| Formula | Case | Functional | Remark | Result |
|---|---|---|---|---|
| slab model of the orthorhombic Pca21 HfO2 (101) surface (free-standing, 8 cation layers) | polarization along c, 2 F⁻ adsorbed on the positive surface and 2 O replaced by F on the negative surface per 36 Å² cell | r2SCAN+rVV10 | not checked against measurements; it may have no barrier to the lower form; only metastable | mean bond distance of F with cation coordination number 1 at the P⁺ face 1.91 Å; mean Bader atomic charge of F with cation coordination number 1 at the polarization's positive end face -0.70 e |
| freestanding Hf0.5Zr0.5O2 membrane with (112) faces and 8 cation layers, derived from the tetragonal P42/nmc polymorph | orientation referred to a 3.6 Å × 3.6 Å × 5.2 Å cell, cation planes alternately Hf and Zr, 1 surface O per 37 Å² on each face replaced with 2 F apiece | r2SCAN+rVV10 | not checked against measurements; it may have no barrier to the lower form; only metastable | mean bond length of F bound to 1 cation (at the face with the higher vacuum level) 1.92 Å; mean Bader charge of F bound to 1 cation (at the face with the higher vacuum level) -0.70 e; average M–O_3c bond length at the higher-vacuum-level surface 2.09 Å; mean Bader charge qB of oxygen with 3 cation neighbours at the face where the vacuum level is higher -1.30 e |